DFT results

DFT (r2SCAN) run on Si2ON2 (Cmc21), sodium incorporated on the silicon sublattice (remark: the spin is unsure; this charge state isn't settled) finished: local moment on the Na atom (charge -1, in its PAW sphere) = 0.00 μB